| Compound | Space group | System | Functional | Remark | Result |
|---|---|---|---|---|---|
| palladium sulfide (Pd3S8) | R-3, No. 148 | N incorporated on the S sublattice (NS) (4-fold site), 1 in 24 | GAM | - | DOS near EF (about ±0.4 eV) 0.428 states/eV per atom |
| HgZn7S4Te4 | P3m1, No. 156 | neutral Zn vacancy defect (VZn) (site 4 of 7), 48-atom cell | HSE03 | doubtful: the run may have ended in a false, metastable or unconverged electronic or spin state | net spin magnetisation per cell 0.000 μB; maximum local spin moment 0.000 μB |
| W-Pt-Au compound WPtAu | P4/nmm, No. 129 | (100) surface plane, 9.7 Å film | vdW-DF3-opt2 | - | DOS near EF (about ±0.2 eV) 0.573 states/eV per atom |
| W-Ir-Co compound WIrCo2 | - | (010) surface slab, about 9 Å thick ({10-10} on the underlying hexagonal axes), with Ni for the outermost Ir | HSE | - | DOS near EF (about ±0.2 eV) 0.361 states/eV per atom; spin polarization near EF -14.28 %; maximum local spin moment 1.712 μB |
| Sc3Pt3CuGe2 | P-62m | - | vdW-DF2 | - | DOS near EF (about ±0.2 eV) 0.535 states/eV per atom |
| SrPtPoO6 | P312 | neutral Po interstitial, 27-atom cell | r²SCAN0 | - | computed largest Eg near the Fermi energy 2.101 eV; computed ε(lowest unoccupied) − ε(highest occupied) 2.101 eV |
| Zn4SSe3 | I-42m | neutral Se vacancy (site 1 of 2), 32-atom cell, from the pure elements | N12 | doubtful: it includes the strain energy of another functional's geometry | ΔEf 3.57 eV |
| Sr2Ag4SbAs3 | P-4m2, No. 115 | neutral interstitial Sb (Sb_i), 30-atom cell, from the pure elements | HSE | doubtful: it includes the strain energy of another functional's geometry | ΔEf 1.93 eV |